First-principles data

| formula | symmetry | functional | splitting of the top two valence bands [eV] |
|---|---|---|---|
| As3 Cs1 Zn4 | #123 | r²SCAN | 0.00 |
| Cs1 F6 Rb1 Te1 | #143 | r²SCAN | 1.85 |
| F6 K1 Rb2 Rh1 | #225 | r²SCAN | 0.00 |
| KVO2(SO4)·3H2O | P21 | r²SCAN | 0.00 |
| In1 Mg2 O6 Sb1 | #146 | r²SCAN | 0.02 |
| La2 Mg1 O6 Si1 | #148 | r²SCAN | 0.24 |
| Bi1 Li1 S1 Th1 | #129 | r²SCAN | 0.00 |
| CeSnAsN | R-3m | r2SCAN+rVV10 | 0.68 |
| Ag2 Br8 K1 Nb1 | #2 | r2SCAN+rVV10 | 0.48 |
| Ba1 Br2 F2 Sr1 | #99 | r²SCAN | 0.00 |
| CsNa(ClO4)2 | R-3m | r²SCAN | 0.00 |
| Ba1 F2 Mo1 O5 Te1 | #14 | r²SCAN | 0.16 |
| Bi1 P1 Se4 | #15 | r2SCAN+rVV10 | 0.02 |
| Sr4AsSe2I | P2/m | r2SCAN+rVV10 | 0.26 |
| O7 P1 Sr2 V1 | #8 | r²SCAN | 0.20 |
| P2 S6 Ti1 | #43 | r²SCAN | 0.12 |
| HfI4 | C2/c | r2SCAN+rVV10 | 0.00 |
| thortveitite-type Ca2As2O7 | - | r²SCAN | 0.04 |
| Cs8Sb2Se | Immm | r2SCAN+rVV10 | 0.03 |
| F4 Rb1 Rh1 | #140 | r²SCAN | 0.00 |
| Ag2 Au1 S4 Sb1 | #31 | r²SCAN | 0.00 |
| SrCd(SeO3)2 | P21/c | r²SCAN | 0.00 |
| Yb2SI2 | R-3m | r2SCAN+rVV10 | 0.00 |
| K1 Li2 S6 Sb3 | #12 | r²SCAN | 0.87 |